potassium hexafluorocobaltate(III) [Fm3̄m, no. 225], +4.5% biaxial strain in the (001) plane | PBEsol | highest spin moment of any atom 3.102 μ_B | E_strain 13.05 meV atom⁻¹ | mean biaxial stress (tension positive) 3.177 GPa